Calculated properties

* Na₄SeS [P4/mmm]: r²SCAN shifted to the HSE06 gap onset of direct absorption at 1 per μm 3.22 eV, calculated onset above band gap 0.02 eV, onset of direct absorption at 10 per μm 4.03 eV, direct absorption at 589 nm 0.00 per μm, efficiency of an ideal solar cell 0.5 μm thick by direct absorption 2.7 %
* LaZnIn4 [P21/m]: DFT (r2SCAN) permittivity at 633 nm (ε1) -11, permittivity at 633 nm (ε2) 23
* Sr2Ni4AlGe3 [P-4m2]: DFT (r2SCAN) interband ε2 (3 eV) 7.5, interband ε2 (5 eV) 5.9
* Y3Ag2Au [P-3m1]: DFT (r2SCAN) colour CIELAB (L*) 70, colour CIELAB (a*) 7, colour CIELAB (b*) 12, colour CIELAB (C*) 14
* In₂TiMg [P4/mmm]: DFT (r2SCAN) mean Bader basin volume (Mg) 7.5 Å³, mean Bader basin volume (Ti) 14.6 Å³, mean Bader basin volume (In) 30.5 Å³
* Sr2YZn4Si4 [Immm]: DFT (r2SCAN) volume 20 Å³/atom
* Sr2CaPd [Pnma]: DFT (r2SCAN) elastic constant (C11) 47.4 GPa, elastic constant (C12) 16.1 GPa, elastic constant (C13) 17.2 GPa, elastic constant (C22) 32.8 GPa, elastic constant (C23) 11.6 GPa, elastic constant (C33) 40.5 GPa
* CuSbS [Pmn2₁]: DFT (r2SCAN) mean Bader basin volume (Cu) 12.6 Å³, mean Bader basin volume (Sb) 24.6 Å³, mean Bader basin volume (S) 21.9 Å³
* AuCuPdLa [R3m]: DFT (r2SCAN) field gradient Vzz (La) -7.96 ×10²¹ V/m², field gradient's asymmetry (La) 0.00, quadrupole coupling size (La) 39.7 MHz, highest NQR line (La) 8.50 MHz, field gradient Vzz (Pd) 8.44 ×10²¹ V/m², field gradient's asymmetry (Pd) 0.00
* RuV₃Ti₂ [P6₃/mmc]: DFT (r2SCAN) wavelength (dip in reflectance) 490 nm, reflectance (dip in reflectance) 54 %
* ReAg₂Br₆ [R3̄]: r²SCAN+rVV10 calculated least direct gap 1.44 eV, calculated band gap with spin-orbit coupling 1.26 eV
* lanthanum scandium oxide [I4/mcm]: DFT (r2SCAN) hole mass (in the ab plane) 2.3 m_e, hole mass (along c) 0.53 m_e
* IrCuBa₂O₆ [I4/mmm]: DFT (r2SCAN) energy of formation -1.8 eV/atom
* Pt₃FeKO₈ [Cm]: DFT (r2SCAN) electron density of states mass 14 m_e, effective density of conduction states at 300 K 1.3e+21 per cm³, distance to the next conduction band of its spin 0.01 eV, hole mass 5.9 m_e, hole density of states mass 9.4 m_e, effective density of valence states at 300 K 7.2e+20 per cm³
* CrFeCuTe₄ [P4₁22]: DFT (r2SCAN) electrons per atom (filled shells, Cu 3d) 9.8, band centre from the Fermi level (filled shells, Cu 3d) -2.77 eV, electrons per atom (filled shells, Fe 3d) 6.6, band centre from the Fermi level (filled shells, Fe 3d) -2.99 eV, electrons per atom (filled shells, Cr 3d) 4.9, band centre from the Fermi level (filled shells, Cr 3d) -2.26 eV
* Ba3LuIr2O9 [P63/mmc]: DFT (r2SCAN) energy of formation -2.4 eV/atom
* ZnPdRhY [F4̄3m]: DFT (r2SCAN) mean Bader basin volume (Y) 13.2 Å³, mean Bader basin volume (Rh) 20.8 Å³, mean Bader basin volume (Pd) 19.9 Å³, mean Bader basin volume (Zn) 14.0 Å³
* CrSb(PO4)2 [P21/m]: r²SCAN+U sizes of spin moments (with spin-orbit coupling, Cr) 2.41 μB
* In₆PtRh₅ [Cmmm]: DFT (r2SCAN) shear modulus 63.2 GPa, Young's modulus 169 GPa, Poisson ratio 0.33, density 11.6 g/cm³, hydrostatic bulk modulus 170 GPa, universal anisotropy index 0.79
* AlNb₄Ti [P2₁/m]: DFT (r2SCAN) states at the Fermi level 1.00 per eV per atom
* HfGeSe₆ [C2/m]: r²SCAN+rVV10 calculated least direct gap with spin-orbit coupling 0.33 eV
* SrTl₃Na₃I₈ [R3̄m]: r²SCAN+rVV10 field gradient Vzz (Sr) 0.67 ×10²¹ V/m², field gradient's asymmetry (Sr) 0.00, quadrupole coupling size (Sr) 4.94 MHz, highest NQR line (Sr) 0.823 MHz
* ZrLu₁₅O₂₄ [C2]: DFT (r2SCAN) states at the Fermi level per eV per atom of its element (Lu 5d) 0.15, states at the Fermi level per eV per atom of its element (Lu 4f) 0.001, states at the Fermi level per eV per atom of its element (Zr 4d) 2.43, states at the Fermi level per eV per atom of its element (O 2p) 0.039
* Hf2Ti3P2 [C2/m]: DFT (r2SCAN) electrons per atom (filled shells, Hf 5d) 3.2, band centre from the Fermi level (filled shells, Hf 5d) -2.02 eV, electrons per atom (filled shells, Ti 3d) 3.0, band centre from the Fermi level (filled shells, Ti 3d) -1.62 eV, electrons per atom (filled shells, P 3p) 3.8, band centre from the Fermi level (filled shells, P 3p) -4.45 eV
* MnLuTlSe₃ [Cmcm]: r²SCAN+rVV10 sizes of spin moments (with spin-orbit coupling, Mn) 4.08 μB
* SnGa₃Ir₄Y₂ [P4̄m2]: DFT (r2SCAN) electrons per atom (filled shells, Y 4d) 1.8, band centre from the Fermi level (filled shells, Y 4d) -2.87 eV, electrons per atom (filled shells, Ir 5d) 8.1, band centre from the Fermi level (filled shells, Ir 5d) -2.72 eV, electrons per atom (filled shells, Ga 4s) 1.1, band centre from the Fermi level (filled shells, Ga 4s) -7.27 eV
* Y2PtZn16 [R3m]: DFT (r2SCAN) interband ε2 (3 eV) 18, interband ε2 (5 eV) 6.7
* Sn₂GeF₈ [C2/m]: r²SCAN+rVV10 electron mass within layers 0.67 m_e, electron density of states mass 1.7 m_e, effective density of conduction states at 300 K 5.8e+19 per cm³, distance to the next conduction band 0.90 eV, hole mass 3.0 m_e, hole mass within layers 3.0 m_e
* RaIrF6 [R-3]: DFT (r2SCAN) energy of formation -2.7 eV/atom
* Zn2Al [P-3m1]: DFT (r2SCAN) field gradient Vzz (Zn) -1.70 ×10²¹ V/m², field gradient's asymmetry (Zn) 0.00, quadrupole coupling size (Zn) 5.03 MHz, highest NQR line (Zn) 1.51 MHz, field gradient Vzz (Al) 0.40 ×10²¹ V/m², field gradient's asymmetry (Al) 0.00
* AlRu₂Ca₂ [Immm]: DFT (r2SCAN) wavelength (dip in reflectance) 420 nm, reflectance (dip in reflectance) 46 %
* C₁₆H₁₈N₄O₂ [P1̄]: r²SCAN+rVV10 nearest neighbours (H–N) 1.02 Å, nearest neighbours (C–H) 1.08 Å, nearest neighbours (C–O) 1.24 Å, nearest neighbours (C–N) 1.33 Å